Computed values

At the r²SCAN+rVV10//rev-vdW-DF2 level, the elementary step IrF* → Ir* + F* on Ir(211) in the presence of 5.5 preadsorbed H* per nm² (surface cell area 1.09 nm²) (remark: the same calculation in rev-vdW-DF2 missed its lab check on clean surfaces' barriers) shows a forward barrier Ea,fwd, referenced to the adsorbed reactant of 1.02 eV, a reverse barrier referenced to the products adsorbed separately of 0.22 eV and a transition-state energy relative to that on the clean surface, both referenced to the gas phase of 0.84 eV.
According to r²SCAN+rVV10//rev-vdW-DF2, the COH* → CO* + H* step on the Ni-terminated δ-Ni₂Si(100) slab (axes b < a < c) (remark: the same calculation in rev-vdW-DF2 missed its lab check) has a forward barrier Ea,fwd, referenced to the adsorbed reactant of 0.61 eV.
At the RPBE//rev-vdW-DF2 level, BH₃* → BH₂* + H* on Ru(0001) already carrying 5.9 × 10¹⁴ Cl adatoms/cm² (surface cell area 1.02 nm²) shows a forward barrier Ea,fwd, referenced to the adsorbed reactant of 0.25 eV, a reverse barrier referenced to the products adsorbed separately of 0.49 eV and a transition-state energy relative to that on the clean surface, both referenced to the gas phase of 0.73 eV.
According to optB88-vdW//rev-vdW-DF2, CH₃C(CH₂)NCCH₃(a) → CH₃C(CH)NCCH₃(a) + H(a) on the Si-terminated (111) face of CoSi₂ (remark: the same calculation in rev-vdW-DF2 missed its lab check) has a forward barrier Ea,fwd, referenced to the adsorbed reactant of 0.51 eV.